Relaxed structures from a DFT study of the gas-phase oxidative addition Rh(acac)(cod) + CH3CH2I → Rh(C2H5)(acac)(cod)I; acac: acetylacetonate, cod: 1,5-cyclooctadiene

They can include metastable forms and fragments. Learned potentials proposed many of the starting structures.

A free molecule (15 C, 24 H, 1 I, 2 O and 1 Rh atoms, singlet), relaxed in ωB97X-D3(BJ):
43
pbc="F F F"
Rh -0.202 0.728 -0.208
C -2.182 1.205 -0.199
H -2.271 2.288 -0.026
H -2.579 0.672 0.679
C -2.94 0.792 -1.449
H -2.53 1.273 -2.348
H -2.916 -0.299 -1.596
H -4.001 1.087 -1.356
C -1.499 -3.284 0.933
H -2.472 -3.003 1.364
H -0.795 -3.416 1.769
H -1.604 -4.231 0.389
C -1.014 -2.157 0.048
O -0.825 -1.061 0.659
C -0.817 -2.396 -1.319
H -0.999 -3.405 -1.688
C -0.469 -1.41 -2.262
C -0.373 -1.782 -3.723
H -0.425 -2.867 -3.885
H 0.562 -1.382 -4.139
H -1.203 -1.295 -4.259
O -0.252 -0.188 -2.021
C 2.36 0.669 -0.29
H 2.418 0.51 -1.372
C 2.015 -0.373 0.5
H 1.794 -1.337 0.03
C 2.041 -0.31 2.013
H 2.843 0.379 2.318
H 2.329 -1.298 2.404
C 0.71 0.099 2.676
H 0.913 0.473 3.697
H 0.074 -0.787 2.792
C -0.108 1.15 1.958
H -1.165 1.161 2.239
C 0.385 2.268 1.315
H -0.322 3.079 1.131
C 1.857 2.666 1.289
H 1.896 3.757 1.155
H 2.259 2.469 2.296
C 2.776 2.03 0.22
H 3.801 1.959 0.628
H 2.829 2.705 -0.643
I 0.099 2.863 -1.719
